DFT results

formula  case  theory  remark  infrared intensity per cell for polarization perpendicular to the surface [km/mol]
SiO2(101) (α-cristobalite, 4.9 single silanols/nm²)  band of the twist of SiH2 bonded to I and O (mixed with the rock of SiH2 bonded to I and O; one mode per cell) at the reacting site before the step O-SiH2I* + H2O → O-SiH2(OH)* + HI (earlier: SiH2I2 binds at O-H and loses I as HI), supercell cross-section 1.6 nm²  DFT (PBEsol)  not checked against measurements  1.3